r2SCAN gives the (100) surface of Bi10Mo3O24 in C2 (ending in BiO over O, from the bulk band edges) an ionization potential of 6.21 eV.
r²SCAN+U predicts that the (021) surface plane of orthorhombic B3 Co1 La1 O7 in No. 67 (top layer O, then 2 Co, from the bulk band edges) has an ionization potential of 5.78 eV.
r²SCAN+rVV10 predicts that the (201) surface plane of monoclinic As1 Sb1 Te3 in No. 12 (top layer Te, then Te and As, from the bulk band edges) has an ionization potential of 4.78 eV.
HSE06 predicts that the (10-1) surface plane of monoclinic Bi3 P1 S3 in No. 11 (top layer S, then S and Bi, from the bulk band edges) has an ionization potential of 5.69 eV.
r²SCAN+rVV10 predicts that the (10-12) surface plane of trigonal Mg2 Sb2 Sr1 in No. 164 (top layer Sb, then Mg, from the bulk band edges) has an ionization potential of 4.55 eV.
HSE06 gives the (010) surface plane of β-zinc tetraborate (top layer O, then 2 B (out of B2O4), Zn, 4 O (out of B2O4) and 2 O, from the bulk band edges) an ionization potential of 7.65 eV.
r²SCAN+rVV10 gives the (011) surface plane of orthorhombic As2 Ba2 Zn1 in No. 72 (top layer As, then Ba, from the bulk band edges) an ionization potential of 3.62 eV.
r²SCAN+rVV10 predicts that the (010) surface plane of orthorhombic ordered Hg0.5Cd0.5S in No. 31 (top layer a half-occupied layer of HgS, then HgS, from the bulk band edges) has an ionization potential of 5.95 eV.
r2SCAN predicts that the (101) surface plane of orthorhombic Mg1 Mn2 Se3 in No. 71 (top layer MnSe, then MgSe, from the bulk band edges) has an ionization potential of 4.91 eV.
HSE06 predicts that the (10-11) surface plane of rhombohedral B6 Ca1 O18 Sr6 Zr1 in No. 148 (top layer O, then B, from the bulk band edges) has an ionization potential of 7.67 eV.
HSE06 gives the (001) surface of CaAgVO4 in Pnma (ending in half a plane of O over half a plane of O, Ag, V, 2 O, Ca, Ca, 2 O, V, Ag and 2 O, from the bulk band edges) an ionization potential of 7.33 eV.
HSE06 gives the (130) surface plane of orthorhombic Ag1 Ba1 La1 S1 Te2 in No. 63 (top layer Ag, then S, from the bulk band edges) an ionization potential of 4.76 eV.
r2SCAN predicts that the (110) surface of Cu2ZnSnS4 in I-42m (ending in ZnSnS2 over Cu2S2, from the bulk band edges) has an ionization potential of 5.36 eV. In the lab, Cu2ZnSnS4 (I-4) shows an ionisation energy of 5.28 eV (single crystal, XPS).
HSE06 predicts that the (10-1) surface of C8H8Br2CoN2S2 in C2/c (ending in Br over 2 H, from the bulk band edges) has an ionization potential of 6.93 eV.
r2SCAN predicts that the (001) surface plane of tetragonal ordered Hf0.5Zr0.5O2 in No. 88 (top layer 2 O, then HfZr, from the bulk band edges) has an ionization potential of 8.26 eV.
r2SCAN gives the (132) surface plane of orthorhombic Mg1 O3 Zn2 in No. 44 (top layer Mg1 O3 Zn2, then Mg1 O3 Zn2, from the bulk band edges) an ionization potential of 5.97 eV.
r2SCAN gives the (010) surface plane of monoclinic Au1 K1 O8 S2 in No. 15 (top layer 2 O, then 2 O and 2 O, from the bulk band edges) an ionization potential of 7.91 eV.
HSE06 predicts that the (100) surface plane of orthorhombic Ag2 Ge1 Te3 in No. 36 (top layer AgTe, then GeTe, from the bulk band edges) has an ionization potential of 5.16 eV.
r2SCAN predicts that the (101) surface plane of tetragonal holmium orthophosphate in No. 141 (top layer Ho, then 2 O, from the bulk band edges) (remark: 4f levels left out) has an ionization potential of 5.59 eV.
r2SCAN gives the (001) surface plane of triclinic Rb2UO2Cl4·2H2O in No. 2 (top layer OH, then ClH, from the bulk band edges) an ionization potential of 7.72 eV.
r²SCAN+rVV10 gives the (010) surface of CuSiF6·4H2O in P21/c (ending in H over H and O, from the bulk band edges) an ionization potential of 6.15 eV.
HSE06 predicts that the (110) surface of CuNiCr2O8 in C2/m (ending in O over Cr and 3 O, from the bulk band edges) has an ionization potential of 9.51 eV.
HSE06 predicts that the (0001) surface plane of rhombohedral B2 Co1 O6 Sn1 in No. 148 (top layer a half-occupied layer of Co, then BO3, from the bulk band edges) has an ionization potential of 6.30 eV.
HSE06 predicts that the (11-23) surface plane of huntite-type neodymium iron borate (top layer O, then a half-occupied layer of O, Nd, a half-occupied layer of B, a half-occupied layer of O, O, BO, a half-occupied layer of Fe and O, from the bulk band edges) (remark: 4f levels left out) has an ionization potential of 7.61 eV.
HSE06 gives the (010) surface plane of orthorhombic Mg1 Nb2 S4 in No. 58 (top layer a half-occupied layer of Mg, then 2 S, from the bulk band edges) an ionization potential of 2.40 eV.
r²SCAN+rVV10 gives the (110) surface plane of tetragonal Ag3 Cu1 In4 Te8 in No. 81 (top layer AgCuIn2Te4, then Te, from the bulk band edges) an ionization potential of 5.10 eV.
HSE06 gives the (010) surface plane of orthorhombic aluminium titanate in No. 36 (top layer O, then O and Ti, from the bulk band edges) an ionization potential of 9.41 eV.
HSE06 predicts that the (010) surface plane of brookite titania in No. 61 (top layer O, then Ti, from the bulk band edges) has an ionization potential of 8.91 eV. As measured, TiO2 (phase not stated) has an ionisation energy of 7.3 eV.
r2SCAN predicts that the (10-1) surface plane of monoclinic ordered GeTe0.5S0.5 in No. 11 (top layer Ge, then Te, from the bulk band edges) has an ionization potential of 4.53 eV.
r2SCAN predicts that the (10-1) surface plane of monoclinic C3 Ga1 N1 Si3 in No. 6 (top layer Ga, then C, from the bulk band edges) has an ionization potential of 5.98 eV.
r2SCAN gives the (0001) surface plane of trigonal C1 F2 La2 in No. 164 (top layer F, then La, from the bulk band edges) an ionization potential of 3.44 eV.
HSE06 predicts that the (100) surface plane of triclinic Ag1 O24 P6 Ti4 in No. 2 (top layer AgO (out of AgO2), then O, from the bulk band edges) has an ionization potential of 8.66 eV.